formula, space group, method, result
trigonal GaInSiF6, P3m1, DFT (r2SCAN), vibrational free energy (298 K) -3 meV/atom
monoclinic CuAs2O6, C2/m, DFT (r2SCAN), vibrational free energy (600 K) -8 meV/atom
rhombohedral Mn3PtO8 (manganese platinum oxide), R-3m, r2SCAN+U+rVV10, vibrational free energy (600 K) -6 meV/atom
orthorhombic Bi2In3S7 (bismuth indium sulfide), Cmc21, r2SCAN+rVV10, vibrational free energy (200 K) -2 meV/atom
orthorhombic TeS, P212121, r2SCAN+rVV10, vibrational free energy (200 K) -7 meV/atom
rhombohedral Ga4CdSb4S, R3m, r2SCAN+rVV10, vibrational free energy (200 K) -1 meV/atom
monoclinic potassium hexachlorotellurate(IV), -, r2SCAN+rVV10, vibrational free energy (200 K) -9 meV/atom
Ti6O11(OH)2, C2/m, DFT (r2SCAN), vibrational free energy (600 K) 3 meV/atom